| Compound | System | Method | Remark | ΔEFS vs. neutral site + H2(g) [eV] |
|---|---|---|---|---|
| regular Al-O bond near the interface of Al2O3 on cation-terminated In0.5Ga0.5As(001) | 1.3 Å into the amorphous Al2O3 from interface 1, the upper cation-terminated (001) face of In0.5Ga0.5As against Al2O3, total charge 0, reaction: among the atoms of Al-O + H2, a step that breaks Ga-O, O-Al, O-Al and H-H and forms Ga-H, In-O and O-H | RPBE | one path at one site in one model; not checked against measurements | 1.64 |
| vacant O site near the interface of the HfO2/SiO2 stack on the (001) face of Si | 1.1 Å into the amorphous HfO2 from interface 2, the first interface of SiO2 with HfO2, total charge 0, reaction: the O vacancy + H2 → 2 H on its cations | RPBE | one path at one site in one model; the H2 is bound to the site; not checked against measurements | -1.33 |
| O-vacancy defect near the Hf0.5Zr0.5O2(100) (orthorhombic)/Al2O3 (amorphous) interface | 0.7 Å into the amorphous Al2O3 from interface 1, total charge 0, reaction: the O vacancy + H2 → 2 H on its cations | r2SCAN+rVV10 | one path at one site in one model; may include a change elsewhere in the stack; not checked against measurements | -1.39 |
| O vacancy near the a-Al2O3/c-In2O3(001) (bixbyite) interface | 5.1 Å into the amorphous Al2O3 from interface 2, total charge 0, reaction: the O vacancy + H2 → 2 H on its cations | DFT (r2SCAN) | one path at one site in one model; not checked against measurements | -1.09 |
| O vacancy near the amorphous HfO2/amorphous In3GaZn2O8 interface | 1.2 Å into the amorphous HfO2 from interface 2, total charge 0, reaction: the O vacancy + H2 → 2 H on its cations | DFT (r2SCAN) | one path at one site in one model; an end point may not be fully relaxed; may include a change elsewhere in the stack; not checked against measurements | -0.26 |
| an O vacancy near the interface of amorphous HfO2 on amorphous Al2O3 | 5.5 Å into the amorphous HfO2 from interface 1, total charge 0, reaction: the O vacancy + H2 → 2 H on its cations | DFT (r2SCAN) | one path at one site in one model; may include a change elsewhere in the stack; not checked against measurements | -1.43 |
| O vacancy near the amorphous HfO2/amorphous InGaZnO4 interface | 0.7 Å into the amorphous HfO2 from interface 2, total charge 0, reaction: the O vacancy + H2 → 2 H on its cations | RPBE | one path at one site in one model; not checked against measurements | 0.56 |
| missing O atom near the interface of noncrystalline Al2O3 with the β-Ga2O3(-201) surface | 5.0 Å into the amorphous Al2O3 from interface 1, total charge 0, reaction: the O vacancy + H2 → 2 H on its cations | hybrid DFT (HSE06) | one path at one site in one model; not checked against measurements | -0.22 |